Calculated properties

When an In-for-Sn substitution in SnGe11 in R3 (1/4 substitution) is calculated with r2SCAN+SOC, the N(E) within ~0.4 eV of EF is 0.089 states/eV per atom.